Simulation summary

When interstitially dissolved O in the subsurface region of RuAl(110) terminated by Al and Ru (most favorable subsurface site in the top 2.15 Å for the most weakly adsorbed atom at a coverage of 10.5 O atoms per nm² (8 per supercell), the rest left on the surface) is calculated with rev-vdW-DF2 (remark: this method missed its lab check on pure metals), the relative energy vs. surface O is 0.74 eV. We ran RPBE on rescaled rev-vdW-DF2 geometries on subsurface interstitial O under the Si-terminated IrSi(011) surface (axes b < a < c, the most weakly bound atom of an adsorbed layer of 10.2 O atoms/nm² (8 per cell), with the others left on the surface, most stable site up to 2.15 Å deep) (remark: the same calculation in rev-vdW-DF2 missed its lab check on pure metals; the layer reconstructs the surface, and other reconstructions may be lower; a whole plane shifted sideways, so it may depend on the slab's size) and found that its relative energy vs. surface O is 1.07 eV. We ran r²SCAN+rVV10 on rescaled rev-vdW-DF2 geometries on interstitial O in the subsurface of Sc-terminated ScSi(010) (axes c < a < b, the most weakly bound atom of an adsorbed layer of 10.3 O atoms/nm² (6 per cell), with the others left on the surface, most stable site up to 2.15 Å deep) (remark: the same calculation in rev-vdW-DF2 missed its lab check on pure metals; a whole plane shifted sideways, so it may depend on the slab's size; metastable, as a structure with another adatom moved lies lower; reference state: metastable, as a structure with a displaced host atom lies lower) and found that its relative energy vs. surface O is 0.30 eV. When subsurface interstitial O in the TiN(100) slab (most favorable subsurface site in the top 2.15 Å for the most weakly adsorbed atom at a coverage of 5.6 O atoms per nm² (4 per supercell), the rest left on the surface) is calculated with RPBE on rescaled rev-vdW-DF2 geometries (remark: the same calculation in rev-vdW-DF2 missed its lab check on pure metals; a host atom moved far off its site; reference state: metastable, as a structure with a displaced host atom lies lower), the relative energy vs. surface O is 2.57 eV. When interstitial O in the subsurface of Si-terminated ZrSi2(021) (axes c < a < b, the most weakly bound atom of an adsorbed layer of 4.9 O atoms/nm² (3 per cell), with the others left on the surface, most stable site up to 2.58 Å deep) is calculated with RPBE on rescaled rev-vdW-DF2 geometries (remark: the same calculation in rev-vdW-DF2 missed its lab check on pure metals), the relative energy vs. surface O is 1.23 eV. We ran RPBE on rescaled rev-vdW-DF2 geometries on interstitial O in the subsurface of Si-terminated PtSi(011) (b < a < c, O adlayer at 5.1 nm⁻² (4/cell), most weakly held adatom, most stable subsurface site (≤ 2.37 Å), coadsorbed atoms left on the surface) (remark: the same calculation in rev-vdW-DF2 missed its lab check on pure metals; the layer reconstructs the surface, and other reconstructions may be lower; a whole plane shifted sideways, so it may depend on the slab's size; metastable, as a structure with a displaced host atom lies over 1 eV lower) and found that its relative energy vs. surface O is 2.79 eV.